## LaAlO3 in the amorphous state, reaction Al-O + H2 → Al-H + H-O of one molecule with one Al-O bond, at one 1.76 Å bond between the attacked Al (bonded to 4 O) and the leaving O (bonded to 1 Al and 3 La, at 84°, 123° and 131° to the bond), selected for its low transition state
r²SCAN on r²SCAN+rVV10 geometries results
remark: barely checked against measurements; a learned potential made the glass; other bonds change too; probably about 0.2 eV too low, to judge by coupled cluster on molecules; the search is unsure in glasses with a metal; includes the molecule's move from another atom, where it may react more easily; the attacked bond doesn't fully break; a higher saddle may lie on the way
activation barrier (from the molecule's lowest state beside the bond): 0.86 eV

## ZnInGaO4 [R3m], P substitutional on Zn (PZn), ordered model, q = +3, n_def = 1×10²⁰ cm⁻³, without phonon-carrier scattering
r²SCAN + T-matrix and Boltzmann transport results
remark: this method missed its lab check on dopants that give free carriers; the defect's scattering is probably a little low; the real, disordered material conducts heat much less well
mean phonon-defect scattering rate from the force-constant change alone (0.5 THz): 0.099 ns⁻¹
mean phonon-defect scattering rate from the force-constant change alone (1 THz): 2.2 ns⁻¹

## reaction Ir(MeCp)(cod)* → Ir(cyclo[CCH2CH2CHCHCH2CH2CH])(MeCp)* + H* on Ir(111) precovered with 5.6 CO per nm², 1.61 nm² cell, cod: 1,5-cyclooctadiene
harmonic transition-state theory on r²SCAN+rVV10//rev-vdW-DF2 results
remark: the same calculation in rev-vdW-DF2 missed its lab check on clean surfaces' barriers; may be too fast, as any rise to the separated fragments isn't counted
log10 of the forward rate constant in s⁻¹ (200 °C): 9.8
log10 of the forward rate constant in s⁻¹ (300 °C): 10.4
log10 of the forward rate constant in s⁻¹ (400 °C): 10.8

## Hf(NH)Br4(ads) → Hf(NH)Br3(ads) + Br(ads) on HfN(100) with mixed Hf/N termination
rev-vdW-DF2 results
Hf-Br distance in the transition state (breaking bond): 4.38 Å
magnitude of the transition state's imaginary frequency (rigid slab): 13 cm-1
net Bader charge on the adsorbate in the transition state: -1.55 e
zero-point correction to the forward barrier: 0.00 eV

## sapphire (Al2O3), Zn-C pair (ZnAl–CO), charge -1, spin 1, about C1 symmetry, nucleus: O with 3 Al at 1.82 to 1.93 Å and 1 Zn at 1.96 Å, 2.88 Å from the atom with the most spin
r²SCAN on HSE06 geometries results
remark: in a test radical the isotropic part was over 25% off the all-electron value
isotropic ¹⁷O hyperfine coupling a: -15.7 MHz
axial ¹⁷O hyperfine coupling b (A∥ = a + 2b): -3.18 MHz

## a-In-Ga-O (cation ratio In:Ga = 1:2), Ga atom (bonded to 5 O; 2.79 Å from the defect) at an O vacancy (charge +2; the missing O was bonded to 1 In and 2 Ga; nearest metals In at 2.4 Å, Ga at 2.5 Å, Ga at 2.6 Å, Ga at 2.8 Å and Ga at 3.2 Å)
r2SCAN results
remark: not checked against measurements; a learned potential made the glass; includes a lasting rearrangement of the glass; without the cell's charged background, about 0.2 eV higher per unit of positive charge; with the core hole its sign may differ
initial-state Ga 1s binding-energy shift (relative to its element's mean in the defect-free film): -0.10 eV
initial-state Ga 1s binding-energy shift (relative to the same atom without the defect): 0.22 eV

## monoclinic HfO2, S-C pair (SO–CO), charge +1, spin 1/2, on the O site with 3 Hf at a mean 2.08 Å and the O site with 3 Hf at a mean 2.08 Å, about C1 symmetry, nucleus: O with 3 Hf at 2.04 to 2.27 Å, 2.71 Å from the atom with the most spin
r²SCAN on HSE06 geometries results
quadrupole coupling eQVzz/h of ¹⁷O: 0.79 MHz
net spin on the atom (in its Voronoi cell): 0.036 electrons

## (101) surface of α-cristobalite SiO2 with 4.9 Q³ silanols/nm², band of the antisymmetric Hf-N stretch of N bonded to two C and Hf (mixed with the rock of CH3 bonded to N; symmetric N-C stretch of CH3 bonded to N; one mode per cell) at the reacting site after the step Mg-O-H* + Hf(NMe2)4 → Mg-O-Hf(NMe2)3* + HNMe2 (earlier: MgCp2 binds at O-H and loses Cp as CpH, then H2O replaces the grafted group's Cp with OH, releasing CpH), computational cell 1.6 nm² in area
PBEsol results
remark: the product may have lower forms
mean length of the stretching bonds: 2.026 Å

## Ga2O3 in the amorphous state, O atom (bonded to 3 Ga; 1.91 Å from the defect) at interstitial H (charge +1; as a hydroxyl; nearest metals Ga at 2.5 Å, Ga at 2.5 Å, Ga at 2.6 Å, Ga at 2.8 Å and Ga at 2.8 Å)
r2SCAN results
remark: not checked against measurements; a learned potential made the glass; without the cell's charged background, about 0.2 eV higher per unit of positive charge; with the core hole its sign may differ
initial-state O 1s binding-energy shift (relative to its element's mean in the defect-free film): 0.46 eV
initial-state O 1s binding-energy shift (relative to the same atom without the defect): 0.26 eV

## H-terminated Si0.5Ge0.5(100)-(2×1) (one H per dimer atom), N atom (in C4H12NSi; bonded to 2 C and Si) of the adsorbed product of the step Si-H* + SiH2(NEt2)2 → Si-SiH2(NEt2)* + HNEt2, adsorbed at an areal density of 0.82/nm²
PBEsol ΔSCF on r²SCAN+rVV10 geometries results
remark: its lab check passed, but had no case like this; one random arrangement of the alloy; the product may have lower forms
core-level N 1s binding energy (from the vacuum level of the adsorbate-free surface, calibrated to one measured line): 402.90 eV

## TaAs [I4_1md], freestanding 0.59 nm thick membrane with (001) surface orientation, made, thickness: 4 atomic layers, termination: asymmetric (Ta on top), adsorbate: F (ordered, top side only), coverage: 8.4 atoms/nm²
r2SCAN results
relaxed interlayer spacing (layers 1 and 2 from the top): 0.920 Å
relaxed interlayer spacing (layers 2 and 3 from the top): 1.991 Å
relaxed interlayer spacing (layers 3 and 4 from the top): 1.024 Å

## (CH3)2NNH2 on the (0001) surface of ruthenium precovered with 9.8 CO species per nm², slab area 1.02 × 10⁻¹⁴ cm² per cell
r²SCAN+rVV10//rev-vdW-DF2 results
remark: the same calculation in rev-vdW-DF2 missed its lab check on clean surfaces; the layer rearranges into a higher form than its reference, and a lower one may exist
adsorption energy (negative if bound): -1.77 eV
change in adsorption energy from the clean surface (positive if weaker): 0.30 eV

## AlN [P63mc], ordered alloy with Bi on 1 of 8 N sites, wurtzite structure, neutral Al8N7Bi cell of symmetry P3m1, in shear on (10-10) along [-12-10], other stresses relaxed
r2SCAN results
remark: not checked against measurements; earlier instabilities weren't tested
ideal shear strength (first peak of the true stress): 8.86 GPa
engineering shear strain at the peak stress: 14 %
change in the ideal shear strength from the pure host's: -55.5 %

## hydrogen-covered germanium (001) 2×1 surface, reaction GeH3(g) + H* → GeH4(g) (abstraction by a radical) at a surface Ge atom, slab model with a 2.56 nm² lateral cell
r²SCAN+rVV10 results
remark: not checked against measurements
adsorption energy before reaction (negative if bound): -0.18 eV
reaction energy (from the separated reactants to the separated products): -0.58 eV
reaction energy (from the separated reactants to the adsorbed products, before desorption): -0.81 eV
desorption energy of the gaseous product: 0.23 eV

## TaB2 [P6/mmm], V on Ta's site
r2SCAN results
Bader charge of V: 1.26 e
magnetic moment of V: 1.18 μB
relaxation volume: -2.6 Å³
shortest V-B distance: 2.40 Å
shortest V-Ta distance: 3.09 Å

## polar orthorhombic (Pca21) ZrO2 with Ca on 6.25% of the cation sites and Ta on 12.5% of the cation sites, stress-free, one quasi-random Zr26Ta4Ca2O64 cell, single domain, axis 1 the long one and 3 along the polarization as counted from fluorite
LDA results
remark: not checked against measurements
piezoelectric constant d33: -2.2 pm/V
piezoelectric constant d31: -1.1 pm/V
piezoelectric constant d32: -2.9 pm/V
piezoelectric constant d15: -0.8 pm/V
piezoelectric constant d24: 11.5 pm/V
piezoelectric constant d33,f of a clamped film (along c): -3.67 pm/V

## diamond (C), Al–vacancy pair (VC–AlC), charge 0, spin 1/2, about Cs symmetry, nucleus: C with 3 C at 1.51 to 1.52 Å and 1 Al at 2.06 Å, 2.73 Å from the atom with the most spin, mean of 2 alike
HSE06 results
isotropic ¹³C hyperfine coupling a: 85.8 MHz
axial ¹³C hyperfine coupling b (A∥ = a + 2b): 30.5 MHz
net spin on the atom (in its Voronoi cell): 0.271 electrons
net s spin on the atom (in its PAW sphere): 0.017 electrons
net p spin on the atom (in its PAW sphere): 0.167 electrons

## monoclinic ZrO2 [P2_1/c], Cr substitutional on Zr (CrZr), charge 0, spin 1, about C1 symmetry, nucleus: Zr with 7 O at 2.04 to 2.28 Å, 3.1 Å from the atom with the most spin
DD-PBE0 on HSE06 geometries results
remark: not checked against measurements
quadrupole coupling eQVzz/h of ⁹¹Zr: -25.8 MHz

## the reaction CH3CH2OH* → CH2CH2OH* + H* on Mo(110) precovered with 1.8 CH2CHCHCH2 per nm², 1.12 nm² cell
optB88-vdW//rev-vdW-DF2 results
remark: the same calculation in rev-vdW-DF2 missed its lab check on clean surfaces' barriers; the layer has a lower arrangement that the search missed; any barrier to entering the layer is left out
energy of the transition state relative to the gas-phase reactant: -0.03 eV

## the reaction Ni(iPr-dad)2* → Ni(CH3CH(CH3)NCHCHNC(CH3)CH3)(iPr-dad)* + H* on Ni/Si-terminated NiSi(111) precovered with 3.9 I per nm², 1.54 nm² cell, iPr-dad: 1,4-diisopropyl-1,4-diazabutadiene
harmonic transition-state theory on r²SCAN+rVV10//rev-vdW-DF2 results
remark: the same calculation in rev-vdW-DF2 missed its lab check on clean surfaces' barriers; may be too fast, as any rise to the separated fragments isn't counted
log10 of the forward rate constant in s⁻¹ (200 °C): 8.4
log10 of the forward rate constant in s⁻¹ (300 °C): 8.9
log10 of the forward rate constant in s⁻¹ (400 °C): 9.2

## Hf0.5Zr0.5O2 with the antipolar Pbca structure, epitaxial constraint: polar phase (101), biaxial strain 0%, orientation of lowest energy for this phase, 1 SQS, Hf16Zr16O64
HSE06 on r²SCAN+rVV10 geometries results
remark: not checked against measurements
highest filled level relative to the polar Pca21 film's (aligned at the anions): -0.11 eV
lowest empty level relative to the polar Pca21 film's (aligned at the anions): -0.18 eV

## a-In-Zn-O (cation ratio In:Zn = 5:1), O atom (bonded to 2 In and 2 Zn; 2.54 Å from the defect) at an O vacancy with one H 3.4 Å away (charge -1; as H on metal; the missing O was bonded to 3 In and 1 Zn; the metals nearest to the vacant site are In at 1.7 Å, In at 2.0 Å, In at 2.4 Å, In at 2.5 Å and Zn at 3.7 Å)
HSE06 on r²SCAN geometries results
remark: such values missed their lab check; a learned potential made the glass; the structure isn't a minimum in HSE06; it may ionize in a larger cell; metals trap two of the electrons, and in HSE06 such forms are almost never as stable as charge +1
quadrupole coupling C_Q of ¹⁷O: -2.03 MHz

## TiN [Fm-3m], Rh on Ti's site
RPBE on r²SCAN geometries results
remark: not checked against measurements
solution energy (against bulk Rh and bulk Ti): 5.58 eV

## β-Si3N4 [P63/m], Ge on Si's site next to Mg on Si's site, charge -1, spin 1/2, about Cs symmetry, nucleus: Mg with 4 N at 1.92 to 2.00 Å, part of the defect, 2.0 Å from the atom with the most spin
DD-PBE0 on HSE06 geometries results
remark: the isotropic part lacks core polarization
isotropic ²⁵Mg hyperfine coupling a: 2.87 MHz
axial ²⁵Mg hyperfine coupling b (A∥ = a + 2b): -0.18 MHz